Calculated properties

GFN1-xTB (tight binding) run on Mo3WS8 [Imm2, No. 44], uniaxial [100] strain of +1.5%, laterally clamped finished: electron effective mass m* = 0.81 m0
PBE run on Hf2BiKO6 [Pmm2, No. 25], +1.5% [100] uniaxial strain finished: electron effective mass m* = 1.38 m0
PBEsol run on AgCdPO4 [Cmcm, No. 63] finished: electron effective mass m* = 0.35 m0
r2SCAN run on Ge3Si11 [Imm2, No. 44] finished: electron effective mass m* = 0.28 m0
revPBE run on Sr2HfGeO6 [Fm-3m] finished: electron effective mass m* = 0.37 m0
PBEsol run on SnK2Cl6 [Fm-3m, No. 225], external pressure of 1 GPa finished: electron effective mass m* = 0.40 m0
PBE+D3 run on CaMg2Sb2 [P-3m1], +1.2% uniaxial strain along [1-100] (remark: doubtful: the cell isn't fully relaxed) finished: electron effective mass m* = 0.27 m0
r2SCAN run on NaNbO2S [P4/mmm] finished: electron effective mass m* = 0.29 m0
PW91 run on cubic perovskite SnPbO3 finished: electron effective mass m* = 0.25 m0
r2SCAN+D3(BJ) run on WMo3S2Se6 [Cm], -4.5% biaxial strain in the (100) plane (remark: doubtful) finished: electron effective mass m* = 0.44 m0
PBE run on SnGe2S3 [P3m1, No. 156] finished: electron effective mass m* = 0.20 m0
GLLB-SC run on wurtzite AlAs (remark: doubtful) finished: electron effective mass m* = 0.32 m0 [expt.: AlAs (zincblende, F-43m): electron mass = 0.35 m_e (X minimum)]
r2SCAN+D3(BJ) run on KCsGe2Br6 [Pm, No. 6], -1% [100] uniaxial strain finished: electron effective mass m* = 0.56 m0
LAK run on SnCd2SiN4 [Pc, No. 7], in the Zn2SnSiN4 lattice finished: electron effective mass m* = 0.24 m0
PBE+D3 run on Ga4SeS3 [P3m1, No. 156] finished: electron effective mass m* = 0.18 m0
PBE run on AlSc2N3 [C2/m, No. 12], -1.5% [100] uniaxial strain finished: electron effective mass m* = 0.28 m0
r2SCAN+rVV10 run on SnCdSi2O7 [C2, No. 5], ε_biax = +1.5% in the (001) plane finished: electron effective mass m* = 0.36 m0
PBE run on NbMnO4 [Cmmm, No. 65] (remark: not the ground state; doubtful: the gap is so narrow that the bands may be inverted) finished: electron effective mass m* = 0.94 m0
rVV10 run on Mo3WTe8 [Imm2, No. 44], +0.75% [001] uniaxial strain (remark: doubtful) finished: electron effective mass m* = 0.56 m0
LAK run on Sn2BiTaO6 [R-3], on the lattice of Pb2BiTaO6 finished: electron effective mass m* = 1.08 m0
r2SCAN run on TlKI2 [P-3m1, No. 164] finished: electron effective mass m* = 0.39 m0
PBE run on Zr3Ge3N8 [R3, No. 146] finished: electron effective mass m* = 1.88 m0
PBEsol run on Hf5SiN8 [R-3m], at 10 GPa finished: electron effective mass m* = 0.32 m0
r2SCAN run on BaCaZr2O6 [I-42m], on the lattice of BaSrZr2O6 finished: electron effective mass m* = 0.90 m0